DFT results

optB86b-vdW predicts that two MoSSe layers sliding from AbA BcB to AbA CaC stacking, the top one Se-Mo-S and the bottom one S-Mo-Se from below (strain: -4% biaxial, stacking order: bottom → top, anions: uppercase) (remark: the same calculation in r2SCAN+rVV10 missed its lab check; sensitive to the choice of valence shells) has a shear domain-wall width w from the Frenkel-Kontorova (FK) model of 4.89 nm.
r2SCAN+rVV10 gives two WSSe layers sliding from AbA BcB to AbA CaC stacking, the top one S-W-Se and the bottom one Se-W-S from below (strain: -4% biaxial, stacking order: bottom → top, anions: uppercase) (remark: this method missed its lab check) a shear domain-wall width w from the Frenkel-Kontorova (FK) model of 5.07 nm.
optB86b-vdW gives a bilayer of WSiGeN4 (N-Si-N-W-N-Ge-N from the bottom) on WSiGeN4 (N-Ge-N-W-N-Si-N from the bottom) sliding from AbBcBbA BcCaCcB to AbBcBbA CaAbAaC stacking (stacking listed bottom to top, anions in uppercase) (remark: the same calculation in r2SCAN+rVV10 missed its lab check) a shear domain-wall width w from the Frenkel-Kontorova (FK) model of 6.76 nm.